{"compound": "Fm-3m NdSe(100) on F-43m GaAs(100)", "method": "r2SCAN+rVV10", "shortest distance across the interface [Å]": 2.72, "dipole-induced potential shift at the interface [eV]": -1.72}
{"compound": "Fm-3m SrF2(111) on P21/m V2O5(001)", "method": "r2SCAN+rVV10", "W_sep [J m⁻²]": 0.217, "shortest distance across the interface [Å]": 2.71, "dipole-induced potential shift at the interface [eV]": 0.268}
{"compound": "Fm-3m Ar(110) on R3m InGaZnO4(11-20)", "method": "r2SCAN+rVV10", "W_sep [J m⁻²]": 0.185, "shortest distance across the interface [Å]": 3.18, "dipole-induced potential shift at the interface [eV]": -0.298}
{"compound": "F4̄3m ZnSe(110)/Pca2₁ Bi₂MoO₆(100)", "method": "r2SCAN+rVV10", "W_sep [J m⁻²]": 0.689, "shortest distance across the interface [Å]": 1.99, "dipole-induced potential shift at the interface [eV]": 0.763}
{"compound": "MgB₂C₂", "space_group": "Cmce", "method": "r²SCAN", "shear modulus μ [GPa]": 112, "elastic modulus [GPa]": 274}
{"compound": "Be₅Zn₇P₈", "space_group": "P4̄m2", "method": "an optimally tuned hybrid with r2SCAN's spin-orbit coupling", "theoretical E_g [eV]": 1.55}
{"compound": "Fm-3m K2Te(111) on P-3m1 MgBe2N2(0001)", "method": "r2SCAN+rVV10 with HSE06 band edges", "valence band discontinuity ΔE_v (positive if higher in the film) [eV]": 0.349, "conduction band discontinuity ΔE_c (positive if higher in the film) [eV]": -2.30}
{"compound": "MnTaN", "space_group": "P4/nmm", "method": "r²SCAN", "largest local moment [μ_B]": 2.94, "magnetization [T]": 0.00, "absolute spin polarisation at the Fermi level [%]": 0.00, "FM stabilisation energy against the most favourable competing order [meV per magnetic atom]": -73}
{"compound": "amorphous SiO2/HfO2 with an oxide layer of 50% La and 50% Sr", "method": "r²SCAN", "remark": "a learned potential made the glass", "shift in threshold voltage [V]": -0.976, "additional thickness [Å]": 2.75, "per-cation energy referenced to the corresponding crystalline oxide [eV]": -0.782}
{"compound": "Sc₂O₃", "space_group": "R3̄c", "method": "r²SCAN", "net magnetic moment μ [μB per atom]": 0.00}
{"compound": "P6̄m2 MoC(101̄0)/Im3̄m Fe(100)", "method": "r2SCAN+rVV10", "W_sep [J m⁻²]": 5.00, "shortest distance across the interface [Å]": 2.03, "CPD [eV]": 1.56}
{"compound": "Fm3̄m Li₂O(111)/Pnma LaGaO₃(110)", "method": "r2SCAN+rVV10", "W_sep [J m⁻²]": 0.839, "shortest distance across the interface [Å]": 1.91, "dipole-induced potential shift at the interface [eV]": -0.544}